Computed values

Gallium-site germanium paired with gallium-site lithium (Ge_{Ga}–Li_{Ga}) in hexagonal gallium nitride (total spin moment of 2 μB in the +1 charge state and 1 μB in the 0 charge state) was studied in HISS (remark: such values missed their lab check), where its energy released on relaxing charge state +1 from the equilibrium geometry of charge state 0 to its own equals 0.80 eV, its electron–phonon coupling strength (Huang–Rhys factor) in charge state +1, from the geometry of charge state 0 equals 19, its ħΩ (charge +1, +1/0 configuration coordinate) equals 37 meV, its energy released on relaxing charge state 0 from the equilibrium geometry of charge state +1 to its own equals 0.93 eV, its electron–phonon coupling strength (Huang–Rhys factor) in charge state 0, from the geometry of charge state +1 equals 19 and its ħΩ (charge 0, +1/0 configuration coordinate) equals 46 meV.
Within rev-vdW-DF2, an adsorbed layer of OH on Al-terminated NiAl(100) (lateral cell area: 1.0 nm²) (remark: not checked against measurements) is found to have an average formation energy per adsorbed species at 14.1 per square nanometre, relative to H2O and H2 in the gas phase of -1.62 eV.
Within rev-vdW-DF2, the reaction Ti(N(CH3)2)3(Cp)* → Ti(CH3NCH2)(N(CH3)2)2(Cp)* + H* on Si-terminated C54-TiSi2(111) precovered with 3.3 N(CH3)2 per nm² (1.82 nm² cell) (remark: this method missed its lab check on clean surfaces' barriers; the surface itself rearranges) is found to have an E_TS − E_IS, with the adsorbed reactant as initial state of 1.43 eV and a transition-state energy referenced to the vapour-phase reactant of 0.74 eV.
Aluminum-site iridium (Ir_{Al}) in ruthenium aluminide (Pm-3m) (rich limits from the elemental reference phases or the onset of spontaneous vacancy formation, neglecting secondary compound phases) was studied in optB86b-vdW on r²SCAN geometries (remark: not checked against measurements), where its defect formation energy of dissolved Ir, Ru-rich chemical potentials, bulk Ir reference equals 0.87 eV and its defect formation energy of dissolved Ir, Al-rich chemical potentials, bulk Ir reference equals 2.13 eV.
An O atom (bonded to 1 In and 2 Ga; 3.98 Å from the defect) at an O vacancy holding two H (charge +2; as one H on metal and a hydroxyl; the missing O was bonded to 3 In and 1 Ga; nearest metals In at 2.0 Å, In at 2.2 Å, Ga at 2.4 Å, In at 2.8 Å and In at 3.8 Å) in amorphous In-Ga oxide (In:Ga = 1:1) was studied in LAK on r²SCAN geometries (remark: such values missed their lab check; a learned potential made the glass), where its ¹⁷O quadrupolar coupling constant C_Q equals 5.34 MHz.
Within r²SCAN, cerium-doped rutile GeO2 (P42/mnm), 2.08% Ge-site substitution, 7.5×10²⁰ cm⁻³ (periodic array of neutral dopants, at the undoped r2SCAN lattice, site symmetry mmm) (remark: not checked against measurements; another form is close in energy, and other methods may prefer it) is found to have a c-axis lattice strain upon cell relaxation of 0.545 %, an in-plane lattice strain (⊥ c) on relaxing the cell of 0.413 %, a doping-induced linear strain coefficient β (ε = βN) of 6.12 Å3 and a calculated lattice-strain contribution to the doping-induced band gap change of -0.194 eV.
The reaction O-Zr(NEtMe)3* + N2H4 → O-Zr(NEtMe)2(NHNH2)* + HNEtMe (co-reactant's ligand exchange; following O-H* + Zr(NEtMe)4 → O-Zr(NEtMe)3* + HNEtMe; the grafted Zr is bonded to one O and one OH of the surface) on α-cristobalite SiO2(101) with 4.9 single silanols per nm² (1.63 nm² cell) was studied in HSE06-D3(BJ)//r²SCAN+rVV10 with a ωB97M-V cluster correction (remark: not checked against measurements), where its initial-state adsorption energy ΔE_ads (negative if energetically favourable) equals -0.82 eV.
an O vacancy with added NH near the interface of HfO2/SiO2 on Si(001) (model 2) (depth 0.0 Å in the Si, upper (001) face against SiO2, interface 1) was studied in HISS (remark: one site in one model; one charge is only metastable; the passivant doesn't stay bonded at the defect; the same calculation in HSE06 missed its lab check), where its (+1/0) charge transition level above the Si VBM equals -1.80 eV, its (0/-1) charge transition level above the Si VBM equals 3.13 eV, its (0/-2) charge transition level above the Si VBM equals 2.40 eV and its (-1/-2) charge transition level above the Si VBM equals 1.68 eV.